Simulation summary

Within HSE, the carbon interstitial in rocksalt magnesium monoxide (most stable configuration on the diffusion path) (remark: not checked against measurements) is found to have an isotropic elastic dipole in charge state +4 with the Fermi level at the VBM (positive for lattice expansion) of 27.2 eV.
Interstitial Ta in diamond cubic Si [Fd-3m] (in its lowest form at each charge) was studied in HSE, where its isotropic elastic dipole in charge state +2 with the Fermi level at the VBM (positive for lattice expansion) equals 7.0 eV.
Cobalt substituting for aluminum in B2 ruthenium monoaluminide [Pm-3m] was studied in RPBE (remark: not checked against measurements), where its principal value of the isotropic elastic dipole tensor, P (positive = expansive) equals -2.0 eV.
Within RPBE, substitutional antimony in Ag (metallic silver) [Fm-3m] (remark: the same calculation in PBEsol missed its lab check) is found to have a principal value of the isotropic elastic dipole tensor, P (positive = expansive) of 3.4 eV.